Calculated properties

Compound & Symmetry & System & Functional & Remark & Result \\
\hline
CaCu$_{2}$O$_{2}$ & I4$_{1}$/amd & - & optB88-vdW & - & hole mass (harmonic mean over directions) 0.551 m_e \\
HgGa$_{4}$As$_{4}$Se & R3m & - & PET-MAD-S 1.6+D3(BJ) (machine-learned potential) & without LO-TO splitting & top optical phonon 276 cm-1 \\
BaZn$_{2}$O$_{3}$ & Immm & - & WC & - & mean electron mass 0.29 m_e \\
MoNi$_{7}$ & Fm-3m & -1.5% biaxial strain in the (001) plane & DFT-r2SCAN & - & density 9.584 g/cm³; mean distance to the nearest neighbour 2.466 Å; shortest distance from Mo to its first shell of neighbours 2.466 Å; longest distance from Mo to its first shell of neighbours 2.510 Å; strain normal to the (001) plane 1.931 % \\
SrCuBr$_{4}$ & I4/mcm & - & DFT-PBEsol & doubtful & volume 28 Å³/atom \\
MgRuIrSn & F-43m & - & rSCAN & - & energy of formation -0.4 eV/atom \\
C$_{4}$N$_{5}$Se$_{3}$ & P-1 & +2% biaxial strain in the (001) plane & r²SCAN+rVV10 & - & energy relative to the unstrained cell 1.619 meV/atom; mean in-plane stress, positive in tension 0.820 GPa \\
Ca$_{2}$MgPt$_{4}$Ge$_{3}$ & P-4m2 & -1% biaxial strain in the (110) plane & DFT-HSE06 & - & density of states within about 0.2 eV of the Fermi level 0.422 states/eV per atom \\